formula	symmetry	system	functional	remark	result
the product complex of the gas-phase oxygen transfer Ir(CH2CHCH2)(CO)2 + N2O → IrO(CH2CHCH2)(CO)2 + N2	-	singlet	PBE0-D3(BJ)//ωB97X-D3(BJ)	not checked against measurements; spin-contaminated	relative enthalpy ΔH at 298 K (isolated reactants taken as zero) 92.8 kJ/mol
α-cristobalite SiO2(101) surface with 4.9 single silanol groups per nm²	-	O atom (in CH5O3Si; bonded to H and O; accepting an H bond from O, donating an H bond to O) of the adsorbed product of the step O-SiH2Me* + O3 → O-SiHMe(OOOH)* (earlier: SiH3Me binds at O-H and loses H as H2), coverage 0.61 per nm²	r2SCAN ΔSCF on r2SCAN+rVV10 geometries	its lab check passed, but had no case like this; the product may have lower forms	O 1s CLS in the initial-state approximation, relative to the substrate peak 1.55 eV
zinc-blende gallium arsenide	-	Rh at an interstitial site, charge -1	r2SCAN	such values missed their lab check, which had only other elements; one k-point can split like atoms by about 0.3 eV	initial-state chemical shift of the Ga 2p binding energy with respect to the defect-free host, averaged over 3 atoms located 2.5 Å from the center of the defect -0.59 eV; initial-state chemical shift of the Ga 2p binding energy with respect to the defect-free host, averaged over 3 atoms located 3.3 Å from the center of the defect -0.34 eV; initial-state Ga 2p BE shift vs. pristine bulk (one atom, 4.2 Å from defect center) -0.20 eV
O vacancy with added H near the interface of monoclinic HfO2(001) on amorphous SiO2	-	0.6 Å into the amorphous SiO2 from interface 1	r2SCAN	one site in one model; the passivant doesn't stay bonded at the defect; a nearby site is lower; a lower state of another sort isn't counted; includes a wider rearrangement of the stack; not checked against measurements	binding energy (positive if bound) relative to a free H atom (Fermi level at the VBM of monoclinic HfO2) 4.01 eV
CH3 on F-precovered Ir(211) (12.8 F/nm²)	-	1.09 nm² cell	RPBE//rev-vdW-DF2	the same calculation in rev-vdW-DF2 missed its lab check on clean surfaces; the layer rearranges into a higher form than its reference, and a lower one may exist	adsorption energy E_ads (negative = bound) -1.15 eV; change in adsorption energy relative to the clean surface (positive = weaker binding) 1.03 eV
a shorted capacitor of wurtzite Al0.67Sc0.33N (0001) between Pt(111) electrodes	-	8 cation planes thick, ordered alloy with zigzag chains of the rarer cation, fcc Pt strained to fit the film, abrupt single-domain model, polarized from bottom to top, with one added N atom in the layer of cation plane 2 from the bottom, one per 55 Å², neutral cell, planes counted from the interface that the polarization points away from	r2SCAN+rVV10	not checked against measurements	average Bader charge of the cations in cation plane 7 2.23 e; average Bader charge of the cations in cation plane 8 2.19 e
wurtzite gallium nitride	-	pair made of a Mn atom occupying a Ga lattice site and Li at an interstitial site, charge 0, spin 5/2, about Cs symmetry, nucleus: Ga with 4 N at 1.92 to 1.96 Å, 3.18 Å from the atom with the most spin, mean of 2 alike	HSE06	-	e²qQ/h for ⁶⁹Ga -9.93 MHz; nuclear quadrupole coupling asymmetry η 0.43; net spin within the atom's Voronoi cell 0.009 electrons; Ns↑ − Ns↓ in the atom's PAW sphere 0.002 electrons; spin-up minus spin-down p occupation in the atom's PAW sphere 0.002 electrons; integrated d spin density inside the atomic PAW sphere 0.003 electrons
zinc-blende ZnS	-	Pt atom occupying a Zn lattice site	HSE06	-	nearest-neighbour distance dNN of Pt (neighbour: S), charge +1 2.35 Å; platinum displacement from the lattice site in the +1 charge state 0.04 Å; nearest-neighbour distance dNN of Pt (neighbour: S), charge 0 2.34 Å; platinum displacement from the lattice site in the 0 charge state 0.29 Å; nearest-neighbour distance dNN of Pt (neighbour: S), charge -1 2.28 Å; platinum displacement from the lattice site in the -1 charge state 0.71 Å
diffusion of the pair of substitutional Mo and a vacancy on Ni sites along the (110) twin boundary in MnP-type NiSi	-	-	PBEsol	not checked against measurements	energy barrier to migration along [001] 2.34 eV; energy barrier to migration along [1-10] 2.34 eV; minimum migration barrier over directions, relative to the bulk value 0.23 eV; migration barrier in the easiest direction minus the bulk's, plus the segregation energy -0.66 eV
rutile TiO2	P42/mnm	Mn on Ti's site, charge 0, spin 3/2, about D2h symmetry, nucleus: O with 1 Mn at 1.93 Å and 2 Ti at 1.94 to 1.99 Å, 1.93 Å from the atom with the most spin, mean of 2 alike	PBEsol on HSE06 geometries	-	¹⁷O isotropic hyperfine coupling constant 1.86 MHz; electron–nuclear dipolar coupling constant T for ¹⁷O (A∥ = A_iso + 2T) 1.87 MHz; ¹⁷O quadrupole coupling constant -3.70 MHz; net spin within the atom's Voronoi cell 0.016 electrons
C2H5(ads) on N(CH3)2-precovered Mo(110) with a N(CH3)2 areal density of 4.5 × 10^14 cm⁻²	-	1.12 nm² cell	r2SCAN+rVV10//rev-vdW-DF2	the same calculation in rev-vdW-DF2 missed its lab check on clean surfaces; the layer rearranges into a higher form than its reference, and a lower one may exist	ΔEf [CH4(g)/H2(g) reference] 1.08 eV; change in adsorption energy relative to the clean surface (positive = weaker binding) 0.70 eV
diamond (carbon)	-	substitutional Ir atom, charge 0, spin 1/2, about C3v symmetry, nucleus: C with 4 C at 1.50 to 1.56 Å and 1 Ir at 2.50 Å, 2.5 Å from the atom with the most spin, mean of 3 alike	PBEsol on HSE06 geometries	-	isotropic ¹³C hyperfine coupling constant -9.51 MHz; b(¹³C) (where A∥ = a + 2b) 0.61 MHz; net spin within the atom's Voronoi cell 0.009 electrons
bare a-Al2O3 surface	-	Si atom (bonded to 3 C and Cl) of intact adsorbed SiMe3Cl, coverage 0.90 per nm²	r2SCAN ΔSCF on r2SCAN+rVV10 geometries	not checked against measurements; one small patch, and a learned potential made the glass; at best metastable, as a reacted form is lower	Si 2p3/2 photoelectron line shift in binding energy, with Si coordinated to 3 C and one Cl in TMCS vapor set to zero 0.56 eV; ΔEIS(Si 2p3/2) relative to Si bonded to 3 C and Cl in gaseous SiMe3Cl 1.35 eV; relaxation contribution to the Si 2p3/2 BE shift relative to Si bonded to 3 C and Cl in the free SiMe3Cl molecule -0.79 eV
H2 adsorbed on Si-terminated NiSi2(111) precovered with 13.0 Ni per nm²	-	1.15 nm² cell	rev-vdW-DF2	-	minimum bond length from adsorbed-species hydrogen to surface nickel 1.64 Å; H–H bond length in the adsorbate 0.84 Å
OH-passivated Si(111) with one OH per outermost Si atom	-	etch step (*Si)3Si(OH) + HCl(g) → (*Si)2SiCl(OH) + *SiH (HCl breaking the Si-Si back bond), 1.15 nm² cell	HSE06-D3(BJ)//r2SCAN+rVV10 with a ωB97M-V cluster correction	not checked against measurements; a proton is already shared or passed in the adsorbed state	energy change on adsorption of the intact reactant (negative if bound) -0.38 eV
baddeleyite-type hafnium oxide	-	pair made of a C atom occupying an O lattice site and a La atom occupying a Hf lattice site, charge +2, spin 1/2, on the O site with 3 Hf at a mean 2.08 Å, about C1 symmetry, nucleus: O with 4 Hf at 2.10 to 2.23 Å, 2.65 Å from the atom with the most spin	HSE06	-	¹⁷O isotropic hyperfine coupling constant -10.8 MHz; electron–nuclear dipolar coupling constant T for ¹⁷O (A∥ = A_iso + 2T) -2.92 MHz; ¹⁷O quadrupole coupling constant -1.00 MHz; nuclear quadrupole coupling asymmetry η 0.74; net spin within the atom's Voronoi cell 0.021 electrons; Ns↑ − Ns↓ in the atom's PAW sphere 0.001 electrons